| Crystal | Space group | Functional | Remark | Result | observed |
|---|---|---|---|---|---|
| Hf3GeO8 | P2, no. 3 | r2SCAN | - | mass density 8.97 g/cm³; energy above the lowest-energy combination of other phases 70 meV atom⁻¹; atomisation energy per atom 7.05 eV/atom | - |
| SbF3 | R-3 | r2SCAN+D4 | - | ΔEf -2.5 eV/atom | SbF3 (orthorhombic, Ama2): formation enthalpy = -915.5 kJ/mol (298 K) |
| BaPtAs | P-6m2, no. 187 | r2SCAN with the coupling to phonons | - | Sommerfeld constant γ from r2SCAN 6.94 mJ/(mol K²) | - |
| RbB5C | P4mm, no. 99 | r2SCAN | without LO-TO splitting | maximum zone-center phonon frequency (no LO-TO splitting) 1192 cm^-1 | - |